formula	case	theory	remark	low-temperature edge of the ALD window for temperatures scanned from 50 to 400 °C [°C]
plasma-free ALD of Ir on Ir(100) from IrCp(butadiene) with sequential O3 and H2 pulses	doses: 10 Pa for 2 s then 100 Pa for 10 s then 100 Pa for 10 s, with 5 s purges	a mean-field microkinetic model on optB88-vdW//rev-vdW-DF2 (worse than guessing on published processes)	this model missed its lab check; the model has no sink for the precursor's carbon, so any that stays limits growth	50